With transition-state theory on r²SCAN+rVV10 (no better than guessing on published processes), we obtain for the initial uptake of MoO2Cl2 with no inhibitor on θ-TaN(0001), with a full layer of NH in the places of the next N versus amorphous HfO2 with 6.7 OH per nm² (under 10 Pa of precursor) (remark: this method missed its lab check on sticking probabilities; first steps on ideal surfaces, not a film's selectivity; one patch of a glass that a learned potential made; the limits are for a further step that takes 1 s or no time; this approach missed its lab check on selectivity) a lower limit of log10 of the uptake rate on NH-covered TaN over that on HfO2 (400 °C) of -5.6, a lower limit of log10 of the uptake rate on NH-covered TaN over that on HfO2 (550 °C) of -5.3, a upper limit of log10 of the uptake rate on NH-covered TaN over that on HfO2 (400 °C) of -4.2 and a upper limit of log10 of the uptake rate on NH-covered TaN over that on HfO2 (550 °C) of -4.1.